DFT results

At the HSE level, a bismuth-for-molybdenum substitution (Bi_Mo) in 2H-molybdenum(IV) selenide (remark: not converged with the cell's size; spin-orbit coupling matters here, and is left out; a charge may not be stable; this method missed its lab check) shows a transition level above valence band (-1/-2) of 1.18 eV and a transition level below conduction band (-1/-2) of 0.23 eV. At the DD-RSH-CAM level, Se on F's site in rutile MgF2 in P42/mnm (remark: the host's gap may be too wide; this method missed its lab check) shows a transition level above valence band (+3/+2) of 6.04 eV, a transition level below conduction band (+3/+2) of 8.18 eV, a transition level above valence band (+2/+1) of 6.32 eV, a transition level below conduction band (+2/+1) of 7.90 eV, a transition level above valence band (+1/0) of 7.06 eV and a transition level below conduction band (+1/0) of 7.15 eV. According to r2SCAN with HSE06 band edges, interstitial Pd in HfZrO4 in P-1 (an ordered alloy) (remark: a lower state may be missing; less sure for a partly filled d or f shell; an unsure finite-size correction; the host's gap may be too narrow) has a transition level above valence band (+3/+2) of 0.52 eV and a transition level below conduction band (+3/+2) of 4.86 eV. According to DD-r2SCAN, a scandium-for-zinc substitution (Sc_Zn) in zinc telluride (ZnTe) (net spin 0 μB at charge +1 and 1 μB at charge 0) has a transition level above valence band (+1/0) of 1.78 eV and a transition level below conduction band (+1/0) of 0.71 eV. At the HISS level, Si on Al's site in α-Al2O3 in R-3c (net spin 0 μB at charge +1 and 1 μB at charge 0) (remark: one charge is never the lowest (negative U); this method missed its lab check) shows a transition level above valence band (+1/0) of 8.39 eV and a transition level below conduction band (+1/0) of 1.05 eV. According to HSE, an iridium-for-tungsten substitution (Ir_W) in tungstic oxide (WO3) in P2_1/c, monoclinic (remark: spin-orbit coupling matters here, and is left out; less sure for a partly filled d or f shell; a charge may not be stable; the host's gap is unsure) has a transition level above valence band (+3/+2) of 0.15 eV, a transition level below conduction band (+3/+2) of 3.01 eV, a transition level above valence band (+2/+1) of 0.83 eV, a transition level below conduction band (+2/+1) of 2.33 eV, a transition level above valence band (+1/0) of 0.87 eV and a transition level below conduction band (+1/0) of 2.30 eV. At the HISS level, a phosphorus–phosphorus defect pair (P_Si–P_C) in 4H-carborundum (on the hexagonal site of C and the quasi-cubic site of Si, net spin 1 μB at charge +1 and 0 μB at charge 0) (remark: one charge is never the lowest (negative U); this method missed its lab check) shows a transition level above valence band (+1/0) of 2.85 eV and a transition level below conduction band (+1/0) of 0.83 eV. According to DD-RSH-CAM, an interstitial copper atom (Cu_i) in alpha-tellurium(IV) oxide in P4_12_12, tetragonal (remark: a lower state may be missing; less sure for a partly filled d or f shell; the carriers may be the host's own; a charge may not be stable; the host's gap may be too wide; this method missed its lab check) has a transition level above valence band (+3/+2) of 0.31 eV. At the DD-PBE0 on r2SCAN geometries level, amorphous GeSe with one added Mo atom (mean over cells' lowest sites) (remark: not checked against measurements; a learned potential made the glass; an electronic state is unsure; inside a band) shows a transition level above valence band (+6/+5) of -0.35 eV. According to DD-RSH-CAM, Br on F's site in CaF2 in Fm-3m (remark: the host's gap may be too wide) has a transition level above valence band (+2/0) of 4.83 eV, a transition level below conduction band (+2/0) of 8.51 eV, a transition level above valence band (0/-1) of 12.44 eV, a transition level below conduction band (0/-1) of 0.91 eV, a transition level above valence band (-1/-2) of 12.87 eV and a transition level below conduction band (-1/-2) of 0.48 eV. According to DD-r2SCAN, Ge on Si's site next to interstitial Na in alpha-quartz SiO2 in P3221 (net spin 1 μB at charge 0 and 0 μB at charge -1, in a metastable form at charge 0) (remark: it has rearranged away from the named sites; one charge is never the lowest (negative U)) has a transition level above valence band (0/-1) of 5.84 eV and a transition level below conduction band (0/-1) of 4.74 eV. At the HSE level, a fluorine–barium defect pair (F_i–Ba_Hf) in monoclinic hafnium dioxide (in its lowest form at each charge) (remark: not checked against measurements) shows a transition level above valence band (-1/-3) of 2.22 eV, a pressure coefficient of the transition level's height above the valence band (-1/-3) of 17 meV/GPa and a pressure coefficient of the transition level's depth below the conduction band (-1/-3) of -16 meV/GPa. At the r2SCAN+rVV10 with HSE06 band edges level, Mo on Mg's site in MgZnSe2 in P-4m2 (an ordered alloy) (remark: less sure for a partly filled d or f shell; the host's gap may be too narrow) shows a transition level above valence band (+2/+1) of 1.20 eV, a transition level below conduction band (+2/+1) of 1.74 eV, a transition level above valence band (+1/-1) of 2.30 eV and a transition level below conduction band (+1/-1) of 0.64 eV. At the HISS level, a copper-for-lanthanum substitution (Cu_La) in A-type lanthanum(III) oxide (net spin 0 μB at charge 0 and 1 μB at charge -1) (remark: it has rearranged away from the named sites; this method missed its lab check) shows a transition level above valence band (0/-1) of 1.80 eV and a transition level below conduction band (0/-1) of 4.09 eV. At the DD-r2SCAN level, a lithium–zinc defect pair (Li_i–Zn_Ga) in monoclinic gallia (in its lowest form at each charge) (remark: not checked against measurements) shows a transition level above valence band (+2/+1) of 1.14 eV, a pressure coefficient of the transition level's height above the valence band (+2/+1) of -21 meV/GPa and a pressure coefficient of the transition level's depth below the conduction band (+2/+1) of 66 meV/GPa. At the r²SCAN level, a scandium–lithium defect pair (Sc_Ga–Li_Ga) in gallium mononitride (GaN) (net spin 1 μB at charge -1 and 0 μB at charge -2) (remark: this method missed its lab check) shows a transition level above valence band (-1/-2) of 0.69 eV and a transition level below conduction band (-1/-2) of 1.67 eV. According to DD-r2SCAN, a vacancy–nitrogen defect pair (Vac_La–N_O) in rhombohedral lanthanum aluminum oxide in R-3c, rhombohedral (in its lowest form at each charge) (remark: its two charges lie on unlike sites or axes; not checked against measurements) has a transition level above valence band (+1/-3) of 2.38 eV. According to HSE, interstitial Fe inside the layer of free-standing monolayer InSe (remark: the same atoms are lower as another defect; its charges may be different centres; such values missed their lab check) has a transition level above valence band (+1/0) of 1.71 eV, a transition level below conduction band (+1/0) of 0.56 eV, a transition level relative to the vacuum level (+1/0) of -4.73 eV, a transition level above valence band (0/-1) of 2.45 eV, a transition level below conduction band (0/-1) of -0.18 eV and a transition level relative to the vacuum level (0/-1) of -3.98 eV. According to HSE, a lithium–lithium defect pair (Li_Mg–Li_Mg) in magnesium monoxide (MgO) (in its lowest form at each charge) (remark: not checked against measurements) has a transition level above valence band (0/-1) of 0.60 eV, a pressure coefficient of the transition level's height above the valence band (0/-1) of -2 meV/GPa and a pressure coefficient of the transition level's depth below the conduction band (0/-1) of 67 meV/GPa. According to HSE, interstitial Ti in Al7BN8 in Cm (an ordered alloy) (remark: a lower state may be missing; less sure for a partly filled d or f shell; the host's gap may be too narrow; this method missed its lab check) has a transition level above valence band (0/-2) of 3.63 eV and a transition level below conduction band (0/-2) of 1.42 eV. At the DD-r2SCAN level, a hydrogen–magnesium defect pair (H_i–Mg_C) in cubic diamond (carbon) (in its lowest form at each charge) shows a transition level above valence band (0/-1) of 2.19 eV, a pressure coefficient of the transition level's height above the valence band (0/-1) of 1 meV/GPa and a pressure coefficient of the transition level's depth below the conduction band (0/-1) of 4 meV/GPa. According to DD-RSH-CAM, a tin-for-phosphorus substitution (Sn_P) in AlInP2 in P-4m2, tetragonal (remark: this method missed its lab check) has a transition level above valence band (+1/0) of 0.59 eV, a transition level below conduction band (+1/0) of 1.78 eV, a transition level above valence band (0/-1) of 1.02 eV and a transition level below conduction band (0/-1) of 1.36 eV. At the DD-RSH-CAM level, a magnesium-for-carbon substitution (Mg_C) in silicon carbodiimide nitride (Si2CN4) in Aea2, orthorhombic (remark: the carriers may be the host's own; a charge may not be stable) shows a transition level above valence band (+4/+3) of 1.21 eV and a transition level below conduction band (+4/+3) of 6.25 eV. At the r²SCAN level, Ga on Zr's site in monoclinic ZrO2 in P21/c (net spin 3 μB at charge +2 and 2 μB at charge +1) (remark: the same atoms are lower as another defect; one charge would lose its carrier to a band; the host itself traps this carrier about as well; this method missed its lab check) shows a transition level above valence band (+2/+1) of -0.28 eV and a transition level below conduction band (+2/+1) of 4.43 eV.